Calculations on In₂ZrF₆ (C2/m, no. 12) with LDA yield a calculated bandgap energy of 3.19 eV. Calculations on SrBi₂O₆ (P3̄1m, no. 162) with PBEsol yield a calculated bandgap energy of 1.21 eV. In the lab, it shows an optical gap of 1.93 eV (diffuse reflectance). With HLE16, we obtain for ordered GaTe₀.₂₅Se₀.₂₅S₀.₅ (Cm, no. 8) a calculated bandgap energy of 1.74 eV. With HISS, we obtain for VMo2 (P21/m) a calculated bandgap energy of 0.00 eV.